DFT results

hydrogenated a-SiCN containing 39 atom % H (Si₃₆N₂₂C₂₈H₅₄ supercell), reaction Si-N + HCl → Si-Cl + H-N of one molecule with one Si-N bond, at one 1.77 Å bond picked for a low transition state, with the attacked Si bonded to 1 H, 1 N and 2 C, and the leaving N to 1 H and 2 Si at angles of 114° and 121° to the bond by transition-state theory on r²SCAN+rVV10 (remark: not checked against measurements; the glass is a bond-switching model; the highest of 2 saddles; a higher saddle may lie on the way; no tunnelling or back reaction) -> log₁₀ A (pre-exponential factor A in s⁻¹, with zero-point correction, 25 °C) 11.4, log10 of the rate constant in s⁻¹ from the pre-reaction complex at 400 °C 9.5, log10 of the number of reactions per bond per second at 400 °C when equilibrated with the gas at 1 bar 5.7, log₁₀ A (pre-exponential factor A in s⁻¹, with zero-point correction, 400 °C) 11.3, log10 of the rate constant in s⁻¹ from the pre-reaction complex at 900 °C 10.2, log10 of the number of reactions per bond per second at 900 °C when equilibrated with the gas at 1 bar 5.4